Simulation summary

Task: estimate the B2GP-PLYP-D3(BJ)//ωB97X-D3(BJ) result for the gas-phase dissociative ionization e⁻ + Zn(OiPr) → Zn + OiPr⁺ (rearranged) + 2 e⁻ (remark: not checked against measurements).
Answer: thermochemical onset at 0 K 6.93 eV